Simulation summary

[r2SCAN+rVV10] Ca2Ni3GaGe4 [P-4m2, #115], neutral Ni-site vacancy (V_Ni) (5-fold site), 30 atoms per supercell: electronic DOS in a window of about ±0.4 eV centered on the Fermi energy = 0.421 states/eV per atom
[GGA-PBEsol] MnNi7 [Fm-3m, #225], Fe dopant on a Mn site (Fe_Mn), site fraction 1/4: electronic DOS in a window of about ±0.4 eV centered on the Fermi energy = 1.226 states/eV per atom, spin polarisation near the Fermi level = -46.35 %, cell spin magnetic moment = 30.57 μ_B, highest spin magnetic moment among all atomic sites = 3.175 μ_B
[LDA+SOC] ZrCoSiGe [R3m, #160]: electronic DOS in a window of about ±0.4 eV centered on the Fermi energy = 0.568 states/eV per atom
[HSE] Pd3AuSb8 [R-3, #148], Pb dopant on a Sb site (Pb_Sb) (next to 1 Au, 2 Pd and 1 Sb), site fraction 1/16: electronic DOS in a window of about ±0.4 eV centered on the Fermi energy = 0.276 states/eV per atom
[r2SCAN+D3(BJ)] SrIrZnO5 [C2/c], neutral Ir-on-Zn antisite, 32-atom cell (remark: doubtful): electronic DOS in a window of about ±0.4 eV centered on the Fermi energy = 0.325 states/eV per atom, spin polarisation near the Fermi level = -39.70 %, cell spin magnetic moment = 6.991 μ_B, highest spin magnetic moment among all atomic sites = 0.977 μ_B
[HSE] WC-type WN, La dopant on a W site (La_W), x_La = 25%: electronic DOS in a window of about ±0.4 eV centered on the Fermi energy = 0.239 states/eV per atom
[HSE] Mg2ScCu [P4mm, #99], neutral Cu-site vacancy (V_Cu), 32 atoms per supercell: electronic DOS in a window of about ±0.4 eV centered on the Fermi energy = 0.463 states/eV per atom
[vdW-DF-cx] ZrTa2WC4 [I-4m2, #119], neutral Zr-site vacancy (V_Zr), 32 atoms per supercell: electronic DOS in a window of about ±0.4 eV centered on the Fermi energy = 0.271 states/eV per atom
[rev-vdW-DF2] Y4AsP2 [P21/m, #11], Lu dopant on an Y site (Lu_Y) (next to 4 P), site fraction 1/16: electronic DOS in a window of about ±0.4 eV centered on the Fermi energy = 0.586 states/eV per atom
[HISS] TaVSi [Pnma, #62], Al dopant on a Si site (Al_Si), site fraction 1/8: electronic DOS in a window of about ±0.4 eV centered on the Fermi energy = 0.262 states/eV per atom
[GGA-PBEsol] CrRh2Pt [P4/mmm, #123]: electronic DOS in a window of about ±0.4 eV centered on the Fermi energy = 1.015 states/eV per atom, spin polarisation near the Fermi level = 42.81 %, highest spin magnetic moment among all atomic sites = 2.050 μ_B
[SG4] Ti2Nb3CN4 [P-6m2], neutral Ti vacancy, 40-atom cell: electronic DOS in a window of about ±0.4 eV centered on the Fermi energy = 0.363 states/eV per atom
[LDA] BaMg2AgIn [I4mm, #107], neutral Mg-site vacancy (V_Mg), 45 atoms per supercell: electronic DOS in a window of about ±0.4 eV centered on the Fermi energy = 0.686 states/eV per atom
[AM05] Sc3RhGaAl2Ge2 [Amm2, #38]: electronic DOS in a window of about ±0.4 eV centered on the Fermi energy = 0.355 states/eV per atom
[GGA-PBEsol] Pd4Ni2Ge2Si [Amm2, #38]: electronic DOS in a window of about ±0.4 eV centered on the Fermi energy = 0.278 states/eV per atom
[rMS-RPBEl] BaPt2Au3 [P6/mmm, #191], neutral Ba-site vacancy (V_Ba), 36 atoms per supercell: electronic DOS in a window of about ±0.4 eV centered on the Fermi energy = 0.497 states/eV per atom
[SOGGA] CoAg2Cu [P3m1, #156], Cd dopant on a Cu site (Cd_Cu) (next to 3 Ag, 3 Co and 6 Cu), x_Cd = 16.7%: electronic DOS in a window of about ±0.4 eV centered on the Fermi energy = 0.630 states/eV per atom, spin polarisation near the Fermi level = -52.13 %, cell spin magnetic moment = 10.17 μ_B, highest spin magnetic moment among all atomic sites = 1.779 μ_B
[GGA-PBEsol] Hf2MoPt [P4/mmm, #123], vanadium dopant on a Hf site, site fraction 1/16: electronic DOS in a window of about ±0.4 eV centered on the Fermi energy = 0.649 states/eV per atom
[r2SCAN+rVV10] PtPd4Ni4 [I4/mmm]: electronic DOS in a window of about ±0.4 eV centered on the Fermi energy = 1.061 states/eV per atom, spin polarisation near the Fermi level = -71.62 %, highest spin magnetic moment among all atomic sites = 1.000 μ_B
[OFR2] La8AgGa2 [P-1, #2]: electronic DOS in a window of about ±0.4 eV centered on the Fermi energy = 1.098 states/eV per atom
[HSEsol] Au9Ag2Sn [P4/mmm, #123], neutral antisite Sn on the Ag sublattice (Sn_Ag), 24 atoms per supercell: electronic DOS in a window of about ±0.4 eV centered on the Fermi energy = 0.275 states/eV per atom
[TM] CaNi2RuO6 [R3] (remark: doubtful): electronic DOS in a window of about ±0.4 eV centered on the Fermi energy = 0.428 states/eV per atom, spin polarisation near the Fermi level = 52.91 %, highest spin magnetic moment among all atomic sites = 1.617 μ_B
[OFR2] TaNbMoP3 [Cm], neutral Mo vacancy, 36-atom cell: electronic DOS in a window of about ±0.4 eV centered on the Fermi energy = 0.365 states/eV per atom
[HSE] Ru7Rh2Ni [P3m1, #156], Pt dopant on a Rh site (Pt_Rh) (next to 6 Rh and 6 Ru), x_Pt = 25%: electronic DOS in a window of about ±0.4 eV centered on the Fermi energy = 0.722 states/eV per atom